According to AM05, YSc2Al2N5 (Imm2) (remark: doubtful: it includes the strain energy of another functional's geometry) has an energy of formation of -1.6 eV per atom.